First-principles data

compound  space group  system  method  remark  result
Ta4Co3Ru5Al4  P-43m, #215  -  r²SCAN  -  density of states N(E) averaged over approximately E_F ± 0.4 eV 0.252 states/eV per atom; electron spin polarization in an energy window around E_F 93.79 %; max. atomic spin moment m_s 1.207 μ_B; mixing energy relative to TaCo2Al and TaRu2Al in the Fm-3m structure 59.78 meV/atom
PtTe  R-3m, #166  I at the Te position (ITe), on 1 of 26 sublattice sites  MVS  -  density of states N(E) averaged over approximately E_F ± 0.4 eV 0.410 states/eV per atom
MoN  P63/mmc  Na substituting for Mo (site 1 of 2), 6.25% Na  GGA-PBEsol  -  density of states N(E) averaged over approximately E_F ± 0.4 eV 0.370 states/eV per atom
CrPt2Ni  I-4m2, #119  Ag at the Ni position (AgNi), on 1 of 8 sublattice sites  GGA-PBEsol  -  density of states N(E) averaged over approximately E_F ± 0.4 eV 1.167 states/eV per atom; total spin moment m_s of the cell 0.000 μ_B; max. atomic spin moment m_s 2.368 μ_B
NbMo2Pt4Al4  Cm, #8  neutral Pt vacancy (VPt) (next to 2 Al, 2 Mo, 2 Nb and 6 Pt), 33-atom supercell  HSE  doubtful: the average over energy may be far from the value at the Fermi level itself, and can even change the other way  density of states N(E) averaged over approximately E_F ± 0.4 eV 0.409 states/eV per atom
Pt2Si  P31m  Re substituting for Pt (4-fold site), 1 in 18  r²SCAN  -  density of states N(E) averaged over approximately E_F ± 0.4 eV 0.292 states/eV per atom
CaF2-type CoSi2  -  Ge at the Co position (GeCo), on 1 of 8 sublattice sites  r²SCAN  -  density of states N(E) averaged over approximately E_F ± 0.4 eV 0.203 states/eV per atom
Ti3Ir  Immm, #71  -  r²SCAN  -  density of states N(E) averaged over approximately E_F ± 0.4 eV 0.949 states/eV per atom
La2ScPt2  P4/mbm, #127  -  MS0  -  density of states N(E) averaged over approximately E_F ± 0.4 eV 0.960 states/eV per atom
Cu3AsS4  Pmn21, #31  Sb at the S position (SbS) (site 2 of 3), on 1 of 16 sublattice sites  GGA-PBEsol  -  density of states N(E) averaged over approximately E_F ± 0.4 eV 0.330 states/eV per atom
FeCo4Al5  P4/mmm, #123  neutral Al vacancy (VAl) (site 2 of 3), 40-atom supercell  GGA-PBEsol  -  density of states N(E) averaged over approximately E_F ± 0.4 eV 0.577 states/eV per atom; electron spin polarization in an energy window around E_F -26.33 %; total spin moment m_s of the cell 4.492 μ_B; max. atomic spin moment m_s 1.257 μ_B
IrRhGe4  I41/amd, #141  -  rVV10  -  density of states N(E) averaged over approximately E_F ± 0.4 eV 0.419 states/eV per atom
Ta3Mo5  Cmmm, #65  neutral Mo-on-Ta antisite defect (MoTa) (site 1 of 2), 32-atom supercell  r2SCAN+SOC  -  density of states N(E) averaged over approximately E_F ± 0.4 eV 0.522 states/eV per atom
Hf4AlGe7  C2  neutral Hf vacancy (next to 2 Al and 8 Ge), 48-atom cell  GGA-PBEsol  -  density of states N(E) averaged over approximately E_F ± 0.4 eV 0.277 states/eV per atom
Ni7Au2  P-31m, #162  neutral Ni-on-Au antisite defect (NiAu), 27-atom supercell  HSE  -  density of states N(E) averaged over approximately E_F ± 0.4 eV 0.284 states/eV per atom; electron spin polarization in an energy window around E_F -37.45 %; total spin moment m_s of the cell 20.35 μ_B; max. atomic spin moment m_s 1.130 μ_B
Ba2Au5Ge3  P-4m2, #115  neutral Au-on-Ge antisite defect (AuGe) (4-fold site), 30-atom supercell  HSE  -  density of states N(E) averaged over approximately E_F ± 0.4 eV 0.302 states/eV per atom
Ni6CuAgAl4  I4/mmm, #139  -  HSE  -  density of states N(E) averaged over approximately E_F ± 0.4 eV 0.322 states/eV per atom; modulus of rigidity (Hill average) 63.25 GPa; polycrystalline Young's modulus (Hill) 167.3 GPa; isotropic Poisson ratio (VRH) 0.323; polycrystalline longitudinal elastic wave velocity v_l 5.766 km/s; shear sound speed (polycrystalline) 2.952 km/s
ScPtAg  P21/m, #11  -  r2SCAN+D3(BJ)+SOC  -  density of states N(E) averaged over approximately E_F ± 0.4 eV 0.469 states/eV per atom
Y3Zn  P4/mmm, #123  Cd at the Zn position (CdZn), on 1 of 8 sublattice sites  r²SCAN  -  density of states N(E) averaged over approximately E_F ± 0.4 eV 1.223 states/eV per atom
Ca5Mg  P4/mmm, #123  neutral Mg vacancy (VMg), 24-atom supercell  r²SCAN  -  density of states N(E) averaged over approximately E_F ± 0.4 eV 1.038 states/eV per atom
Rh4Cu5  I4/mmm  Ni substituting for Cu (next to 4 Cu and 8 Rh), 1 in 15  HSE  -  density of states N(E) averaged over approximately E_F ± 0.4 eV 0.702 states/eV per atom
CaMg14Zr  P-6m2, #187  neutral Zr-on-Mg antisite defect (ZrMg) (next to 10 Mg and 2 Zr), 32-atom supercell  HSE  -  density of states N(E) averaged over approximately E_F ± 0.4 eV 0.500 states/eV per atom
NaIrPb2O6  R3, #146  -  HSE  -  density of states N(E) averaged over approximately E_F ± 0.4 eV 0.313 states/eV per atom
ScAuZnIn  F-43m  Hg substituting for Zn, 1 in 8  HISS  -  density of states N(E) averaged over approximately E_F ± 0.4 eV 0.268 states/eV per atom